Calculated properties

formula & symmetry & theory & remark & result \\
\hline
Zr4AuGa & P4/mcc & r²SCAN & - & states at the Fermi level 1.12 per eV per atom \\
Mg5PtZn4 & P4/mmm & r²SCAN & - & interband ε2 (3 eV) 6.3; interband ε2 (5 eV) 2.2 \\
ErCu4Cd & F-43m & r²SCAN & - & states at the Fermi level 0.44 per eV per atom \\
MnTiSb2O8 & Cmmm & r2SCAN+U & - & electrons per atom (filled shells, Sb 5p) 1.0; band centre from the valence band top (filled shells, Sb 5p) -6.55 eV; electrons per atom (filled shells, O 2p) 5.0; band centre from the valence band top (filled shells, O 2p) -4.32 eV \\
AgZnCo2F8 & Cmmm & r2SCAN+U & - & energy above hull 30 meV/atom; density 4.99 g/cm³ \\
Ca3Ge2As4 & P21/c & r²SCAN & - & elastic constant (C44) 43.6 GPa; elastic constant (C55) 43.1 GPa; elastic constant (C66) 35.0 GPa; elastic constant (C15) -9.7 GPa; elastic constant (C25) 7.9 GPa; elastic constant (C35) -0.5 GPa \\
Sr13Al6Si8O & C2/m & r²SCAN & - & plasma frequency 1.54 eV; rms Fermi velocity 3.23 ×10⁵ m/s; resistivity times mean free path 74.0 ×10⁻¹⁶ Ω m²; lowest plasma frequency 0.33 eV; highest plasma frequency 2.47 eV; resistivity times mean free path along best axis 30.8 ×10⁻¹⁶ Ω m² \\
Ba2Ag5Ga3 & P-4m2 & r²SCAN & - & volume 24 Å³ per atom \\
PaNiBN & P4/nmm & r²SCAN & - & permittivity at 633 nm (ε1) 2.6; permittivity at 633 nm (ε2) 17 \\
Ti3Pt4Bi4 & I-42m & r²SCAN & - & gap slope with pressure 13.8 meV/GPa; computed gap slope with log volume -1.60 eV; hydrostatic bulk modulus 116 GPa \\
Fe5Se4 & I4/m & r²SCAN & - & volume 17 Å³ per atom \\
SrCo2Ge2 & I4/mmm & r²SCAN & metallic, and in good metals electrons carry most of the heat & electronic thermal conductivity by Wiedemann Franz at 300 K 45 W/(m K); bulk over shear modulus 1.35; longitudinal sound speed 4.65 km/s; transverse sound speed 2.84 km/s; mean sound speed 3.14 km/s; Debye temperature 357 K; minimum lattice thermal conductivity 0.84 W/(m K) \\
La8SiBi3Te4 & R-3m & r2SCAN+rVV10 & - & shear modulus 31.2 GPa; Young's modulus 79.2 GPa; Poisson ratio 0.27; density 6.86 g/cm³; hydrostatic bulk modulus 56.7 GPa; universal anisotropy index 2.0 \\
C11H13N3O3 & P-1 & r2SCAN+rVV10 & - & electron mass (at 2° from c) 29 m_e \\
Ca2MgPoO6 & P21/c & r²SCAN & - & mean electron mass 0.79 electron masses \\
Ag6Au5Ga & C2/m & r²SCAN & - & mean Bader charge (Ag) 0.12 e; mean Bader charge (Au) -0.25 e; mean Bader charge (Ga) 0.53 e \\
K2ScHBr6 & P-1 & r2SCAN+rVV10 & - & energy of formation -1.6 eV per atom \\
MnTiSe3 & P21/m & r2SCAN+rVV10 shifted to the HSE06 gap & - & refractive index at 589 nm (at 24° from c) 3.66; refractive index at 589 nm (along b) 4.35; refractive index at 589 nm (at 11° from a) 4.59 \\
URh3B & Pm-3m & r²SCAN & - & interband ε2 (0.5 eV) 27; interband ε2 (0.75 eV) 13; interband ε2 (1 eV) 14; interband ε2 (1.25 eV) 19; interband ε2 (1.5 eV) 28; interband ε2 (2 eV) 22 \\
CoFeF4 & Pnc2 & r2SCAN+U & - & mean spins with what they induce (Co) 3 μB; mean spins with what they induce (Fe) 4 μB \\
Mg3RhGa & Pmmn & r²SCAN & - & volume 18 Å³ per atom \\
Na4Au2BiSb & Amm2 & r2SCAN+rVV10 & - & electrons per atom (filled shells, Au 5d) 9.8; band centre from the valence band top (filled shells, Au 5d) -4.00 eV; electrons per atom (filled shells, Bi 6s) 1.8; band centre from the valence band top (filled shells, Bi 6s) -10.60 eV; electrons per atom (filled shells, Bi 6p) 4.3; band centre from the valence band top (filled shells, Bi 6p) -1.74 eV \\
BaPdAl4 & Pmma & r²SCAN & metallic, and in good metals electrons carry most of the heat & bulk over shear modulus 1.50; longitudinal sound speed 4.88 km/s; transverse sound speed 2.90 km/s; mean sound speed 3.21 km/s; Debye temperature 341 K; minimum lattice thermal conductivity 0.76 W/(m K) \\
Pr6N3S4Cl & Pnma & r²SCAN & - & mean Bader basin volume (Pr) 20.2 Å³; mean Bader basin volume (N) 18.8 Å³; mean Bader basin volume (S) 29.9 Å³; mean Bader basin volume (Cl) 26.6 Å³ \\